First-principles data

zinc-blende silicon carbide, Cr-on-Si substitution (Cr$_{\mathrm{Si}}$), 3C polytype, charge +1, spin 1/2, about D2d symmetry, nucleus: C with 4 Si at 1.88 to 1.89 Å, 3.62 Å from the atom with the most spin, mean of 8 alike
functional: r²SCAN on HSE06 geometries
Voronoi spin population of the atom: -0.001 electrons

reaction Ni(CH2CHCH2)(Cp)* → Ni(CH2CHCH2)* + (Cp)* on Al/Ni-terminated NiAl(110) precovered with 12.8 Al per nm², 0.94 nm² cell
functional: optB88-vdW//rev-vdW-DF2
remark: the same calculation in rev-vdW-DF2 missed its lab check on clean surfaces' barriers; the barrier may be far too high, as the path may not begin at the reactant's lowest pose; the saddle has no imaginary mode on a rigid slab; DFT didn't follow the whole path
apparent activation barrier, referenced to the gas-phase reactant: -1.01 eV

amorphous In-Ga-Zn oxide (In:Ga:Zn = 2:3:1), Zn atom (bonded to 5 O; 2.84 Å from the defect) at an O vacancy holding two H (charge +2; as one H on metal and a hydroxyl; the missing O was bonded to 1 In, 2 Ga and 1 Zn; nearest metals Ga at 1.8 Å, Ga at 2.3 Å, In at 2.4 Å, Zn at 2.8 Å and Ga at 3.4 Å)
functional: HSE06 on r²SCAN geometries
remark: such values missed their lab check; a learned potential made the glass
nuclear quadrupole coupling constant C_Q of ⁶⁷Zn: 22.0 MHz

wurtzite zinc oxide [P6$_3$mc], Ga-vacancy pair (Ga$_{\mathrm{Zn}}$–Vac$_{\mathrm{Zn}}$), net spin 2 μB at charge +1 and 1 μB at charge 0
functional: r2SCAN
remark: less sure for a partly filled level; one charge would lose its carrier to a band; such energies were too low in their lab check
vertical PL energy, conduction band electron captured by the defect at q = +1: 1.14 eV
vertical photoionization energy for hole emission from charge state +1: 0.12 eV

Al(CH$_3$)ClF adsorbed on the Al/Ru-terminated RuAl(110) surface
functional: rev-vdW-DF2
remark: this method missed its lab check
E$_{ad}$ (negative = bound): -1.95 eV
formation energy referenced to solid Al and gas-phase CH$_4$, HCl, HF and H$_2$: -3.74 eV

the gas-phase oxidative addition Mo(EtCp)2 + H2O → MoH(EtCp)2(OH)
functional: PBE0-D3(BJ)//ωB97X-D3(BJ)
remark: the same calculation in ωB97M-V missed its lab check on transition metals' reaction enthalpies
298 K reaction enthalpy: -83.8 kJ/mol

bare rutile TiO2(110), reaction Ti(Me2amd)2* + H(Me2amd)(g) → Ti(Me2amd)3* + H* (on O) (Me2amd = N,N'-dimethylacetamidinate) at a top Ti atom (originally bonded to 5 O), 1.15 nm² cell
functional: RPBE//r²SCAN+rVV10
remark: not checked against measurements; a state may be metastable; crowded by its periodic images; sensitive to the slab's thickness
ligand-uptake reaction energy: 1.34 eV

the reaction Ir(acac)(CO)2* → Ir(CO)2* + acac* on Ir(111) precovered with 23.0 B per nm², 1.61 nm² cell, acac: acetylacetonate
functional: rev-vdW-DF2
remark: this method missed its lab check on clean surfaces' barriers; the layer has a lower arrangement that the search missed; the search may have missed a lower arrangement of the layer; DFT didn't follow the whole path
forward barrier E$_a$,fwd, referenced to the adsorbed reactant: 0.69 eV
apparent activation barrier, referenced to the gas-phase reactant: -1.94 eV
transition-state destabilization relative to the clean surface, both energies referenced to the gas (positive = less stable): -0.12 eV

Ti_5/ML-MoTe$_2$ (ML = monolayer), unreacted with the surface
functional: r²SCAN+rVV10
remark: this method missed its lab check; the flat form isn't level
heaped or upright minus flat-lying energy difference: -1.13 eV

a-InGaZnO (In:Ga:Zn = 3:1:1), Zn atom (bonded to 4 O; 3.57 Å from the defect) at an O vacancy (charge +2; the missing O was bonded to 3 In; nearest metals In at 2.2 Å, In at 2.5 Å, In at 3.1 Å, Ga at 3.5 Å and In at 3.5 Å)
functional: LAK on r²SCAN geometries
remark: such values missed their lab check; a learned potential made the glass
nuclear quadrupole coupling constant C_Q of ⁶⁷Zn: 24.6 MHz

wurtzite GaN [P63mc], Cd on Ga's site next to Mn on Ga's site, charge -1, spin 2, about Cs symmetry, nucleus: N with 1 Mn at 1.87 Å, 2 Ga at 1.90 Å and 1 Cd at 2.22 Å, 1.87 Å from the atom with the most spin
functional: PBEsol on HSE06 geometries
isotropic hyperfine parameter A$_{iso}$ of ¹⁴N: 0.07 MHz
¹⁴N dipolar HFCC A$_{dip}$ (A∥ = A$_{iso}$ + 2A_dip): -1.34 MHz
Voronoi spin population of the atom: 0.030 electrons

a-InGaZnO (In:Ga:Zn = 1:3:6), O atom (bonded to 1 Ga and 3 Zn; 3.66 Å from the defect) at interstitial H (charge -1; as a hydroxyl; nearest metals Zn at 2.3 Å, Zn at 2.4 Å, Ga at 2.6 Å, Zn at 2.6 Å and In at 3.0 Å)
functional: LAK on r²SCAN geometries
remark: such values missed their lab check; a learned potential made the glass; metals trap two of the electrons, and in HSE06 such forms are almost never as stable as charge +1; includes a lasting rearrangement of the glass
oxygen-17 quadrupolar coupling C_Q: -2.92 MHz

Sn(NMe2)4 adsorbed on bare TiN(111), ending in Ti, coverage 1.08 per nm², reacted: split into SnC6H16N3 (on Ti), C2H6N (on Ti) and 2 × H (on Ti), 1 Sn-N and 2 C-H bonds opened
functional: r²SCAN+rVV10
remark: the slab's magnetism is unchecked; the slab's magnetism is probably much exaggerated
shortest Sn-Ti bond length between adsorbate and surface: 2.61 Å
shortest C-Ti bond length between adsorbate and surface: 2.31 Å
shortest N-Ti bond length between adsorbate and surface: 2.14 Å
shortest H-Ti bond length between adsorbate and surface: 1.93 Å

ferroelectric orthorhombic hafnium oxide, Sc-Si pair (Sc$_{\mathrm{Hf}}$–Si$_{\mathrm{Hf}}$), in its lowest form at each charge
functional: r2SCAN
remark: the supercell may bias an open shell's anisotropy; not checked against measurements
lowest principal value of the elastic dipole tensor for q = -2, E$_F$ = E$_{VBM}$ (positive = expansive): 2.6 eV
middle of the three eigenvalues of the elastic dipole P, charge state q = -2, Fermi level pinned at the VBM, P > 0 for expansion: 7.0 eV
maximum principal elastic dipole, charge -2, E$_F$ − E$_{VBM}$ = 0 (positive for expansion): 10.3 eV

amorphous InGaZnO4 of low density (5.53 g/cm³), O atom (bonded to 1 Ga and 2 Zn; 3.92 Å from the defect) at an O vacancy holding two H (charge 0; as two H on metals; the missing O was bonded to 3 In and 1 Ga; nearest metals Ga at 1.9 Å, In at 2.3 Å, In at 2.4 Å, In at 2.8 Å and Zn at 3.3 Å)
functional: LAK on r²SCAN geometries
remark: such values missed their lab check; a learned potential made the glass; includes a lasting rearrangement of the glass
oxygen-17 quadrupolar coupling C_Q: 4.14 MHz

ordered In$_{0.25}$Al$_{0.75}$As [P$\bar{4}$3m], Cr-on-In substitution (Cr$_{\mathrm{In}}$), an ordered alloy
functional: HSE06
remark: a charge may not be stable; this method missed its lab check
minimum stable charge state: -2 e

hydroxyl-terminated β-Ga$_2$O$_3$(010), 5.8 terminal OH and 5.8 bridging OH per nm², reaction O-H* + Zr(NMe2)4 → O-Zr(NMe2)3* + HNMe2 (first ligand exchange), 1.37 nm² cell
functional: rev-vdW-DF2//r²SCAN+rVV10
remark: not checked against measurements; a surface atom is also pulled from its site; other bonds change too
reaction energy from separated reactants to separated products: -1.47 eV
ΔE$_{des}$ of the gaseous product: 0.84 eV

corundum (alumina), Ga-Ge pair (Ga$_{\mathrm{Al}}$–Ge$_{\mathrm{Al}}$), charge -1, atom: Ge with 6 O at 2.07 to 2.30 Å, part of the defect
functional: r²SCAN ΔSCF
remark: such values missed their lab check
Ge 2p core-level binding energy shift relative to substitutional Ge on the Al site in charge state +1: -3.10 eV
Ge 2p BE shift due to initial-state effects, relative to the Ge-on-Al defect at q = +1: -3.00 eV
final-state contribution to the Ge 2p core-level shift relative to Ge on the Al site in charge state +1: -0.10 eV

(Y, W):ZrO$_2$, antipolar orthorhombic Pbca, Y/(all cations) = 6.25%, W/(all cations) = 3.12%, stress-free, one quasi-random Zr29Y2WO64 cell
functional: r²SCAN+rVV10
remark: not checked against measurements
relative energy with respect to the ferroelectric Pca2_1 phase: -14.5 meV per formula unit

adsorbate-free Co(0001) surface, ordered monolayer of the phosphonic acid C6H6F9O3P (R-PO(OH)2 → RPO3H* + ½ H2, R = 1H,1H,2H,2H-perfluorohexyl)
functional: optB88-vdW on rev-vdW-DF2 geometries
remark: this kind of calculation missed its lab check
most favourable monolayer density in terms of energy per molecule (of 2.72, 3.17 and 3.81): 3.81 molecules/nm²

AlCl3(ads) on (Al,Rh)-terminated RhAl(110) with Cl preadsorbed at 5.9 nm⁻², 1.01 nm² of surface per periodic cell
functional: rev-vdW-DF2
remark: this method missed its lab check on clean surfaces; an adsorbed state may be short-lived; it may split as it lands
change in adsorption energy relative to the clean surface (positive = weaker binding): 0.87 eV

wurtzite aluminum nitride [P6$_3$mc], Ca-on-Al substitution (Ca$_{\mathrm{Al}}$), charge 0, spin 1/2, about Cs symmetry, nucleus: Ca with 5 N at 2.18 to 2.91 Å, part of the defect, 2.22 Å from the atom with the most spin
functional: r²SCAN on HSE06 geometries
remark: the isotropic part lacks core polarization
A$_{iso}$(⁴³Ca): -4.02 MHz
anisotropic ⁴³Ca hyperfine constant b (A∥ = a + 2b): -8.49 MHz

a single Nb adatom on monolayer 1T-ZrS2
functional: HSE06//r²SCAN+rVV10
remark: the same calculation in r2SCAN+rVV10 missed its lab check on barriers; the program warned about an electronic state; may depend on the cell and k-mesh
hopping barrier along the easiest diffusion direction: 1.446 eV

interstitial oxygen in amorphous indium gallium oxide (In:Ga = 3:1), at a site where it rests at charge 0 as a peroxide ion, with O bonded to In at 2.11 Å, In at 2.13 Å, and O bonded to In at 2.12 Å, Ga at 2.14 Å, Fermi level at the conduction band minimum, against ½O2
functional: HSE06
remark: a learned potential made the glass; not checked against measurements, and a related check on crystals missed; one site in one model; includes a lasting rearrangement of the glass
charged-state formation energy (q = -2): -0.51 eV

hexagonal lanthanum oxide, F-N pair (F$_{\mathrm{O}}$–N$_{\mathrm{O}}$), charge 0, on the O site with 6 La at 2.73 Å and the O site with 4 La at 2.37 to 2.45 Å, atom: F with 6 La at 2.75 to 2.87 Å, 5 O at 3.03 to 3.08 Å and 1 N at 3.18 Å, part of the defect
functional: PBEsol ΔSCF on r²SCAN geometries
remark: such values missed their lab check, which had only other elements
F 1s core-level binding energy shift relative to substitutional F on the O site in charge state +1: -0.16 eV

Zn2SnO4 [P4122], interstitial F
functional: r2SCAN
remark: the spin is unsure; a lower state may be missing; the guest may have taken a host atom's site
unpaired-spin count for q = +2: 1
unpaired-spin count for q = +1: 0.0
F local moment for q = +2 (PAW sphere): 0.00 μB

amorphous Al$_2$O$_3$ film on amorphous SiO$_2$, O atom (bonded to 3 Al at 1.76 to 1.81 Å; 3.2 Å from the defect's centre; 0.3 Å into the amorphous Al2O3 from the interface) at interstitial H (charge +1; 1.5 Å into the amorphous SiO2 from the interface) in a stack
functional: PBEsol ΔSCF on HSE06 geometries
remark: atoms' shifts narrowly missed their lab check; one small model of the interface; includes a wider rearrangement of the stack
ΔBE(O 1s), final-state component, w.r.t. avg. BE inside defect-free a-Al$_2$O$_3$: 0.27 eV

interstitial sulfur just below the copper (100) surface, 1.7 S atoms/nm², most stable site 2.15 to 4.3 Å deep
functional: rev-vdW-DF2
remark: this method missed its lab check on pure metals
absorption energy (μ_S = E(H$_2$S) − E(H$_2$), gas-phase references, exothermic negative): 2.30 eV
ΔE vs. S(ads): 4.13 eV

NbB2 [P6/mmm], Ti on Nb's site
functional: RPBE on r²SCAN geometries
remark: not checked against measurements
Ti impurity formation energy, referenced to bulk Ti and bulk Nb: -1.09 eV

bare GaAs(110), O atom (bonded to 2 H, and to Ga of the surface) of intact adsorbed H2O, coverage 0.74 per nm²
functional: HSE06 ΔSCF on r²SCAN+rVV10 geometries
remark: its lab check passed, but had no case like this
O 1s BE (vs. E$_{vac}$ of the adsorbate-free surface, one-point calibration to experiment): 538.57 eV

porous organosilicate glass (SiCOH) with a CH3:Si ratio of 2:3 (Si$_{27}$C$_{18}$O$_{45}$H$_{54}$ model), reaction Si-CH3 + H2S → Si-SH + CH4 of one molecule with one Si-CH3 bond, at one 1.84 Å bond picked as typical, with the attacked Si bonded to O at 1.62, O at 1.62, O at 1.64 and C at 1.84 Å, and the leaving C to H at 1.09, H at 1.09, H at 1.09 and Si at 1.84 Å at angles of 111°, 111° and 111° to the bond
functional: r²SCAN+rVV10
remark: not checked against measurements; the glass is a bond-switching model
pre-reactive complex energy relative to the separated reactants (free molecule and empty glass): -0.34 eV

elementary step (CH3C5H4)* → cyclo[C(CH$_2$)CHCHCHCH]* + H* on the Rh(100) surface
functional: harmonic transition-state theory on rev-vdW-DF2
remark: this method missed its lab check on barriers
log10 k$_{fwd}$ (s⁻¹) at 200 °C: 10.0
log10 k$_{fwd}$ (s⁻¹) at 300 °C: 10.4
log10 k$_{fwd}$ (s⁻¹) at 400 °C: 10.7
log10 of the backward rate constant in site⁻¹ s⁻¹ at 300 °C and unit coverages: 7.0